[r2SCAN+rVV10] wurtzite GaN co-doped with Ca (8.33% of cation sites) and Zr (8.33% of cation sites), (0001)-oriented film at -2% biaxial strain, single Ga₄₀Ca₄Zr₄N₄₈ special quasirandom structure: average bond length lav of Ca = 2.245 Å